First-principles data

At the DD-PBE0 on HSE06 geometries level, a vacancy–N defect pair (VAl–NO) in sapphire (aluminum(III) oxide) (charge -3, spin 1/2, about C1 symmetry, nucleus: Al with 5 O at 1.85 to 2.00 Å and 1 N at 1.89 Å, 1.89 Å from the atom with the most spin) shows a ²⁷Al quadrupolar coupling constant of -6.12 MHz and a Voronoi spin population of the atom of -0.001 electrons.